1. tetragonal (P42/nmc) ZrO2, clamped to the polar phase's (101) plane at -3% biaxial strain, in its own lowest orientation: r²SCAN+rVV10 Z*(Zr), mean 5.44 e, Z*(O), mean -2.72 e